Simulation summary

Q: What does HSE06+BSE give for the barium oxide BaO2 (space group Cmcm) (under uniaxial strain of -2.4% in the [010] direction)?
A: The Eb^exc of the direct-exciton ground state is 1.761 eV and the index of refraction n at a wavelength of 589 nm accounting for electron-hole attraction is 1.901.
Measurements on unstrained BaO2 (I4/mmm) find a refractive index of 1.775 (at 589 nm, middle principal value).

Task: estimate the HSE06+BSE result for Si2S3O (space group C2).
Answer: Eb^exc of the direct-exciton ground state 0.469 eV and index of refraction n at a wavelength of 589 nm accounting for electron-hole attraction 2.286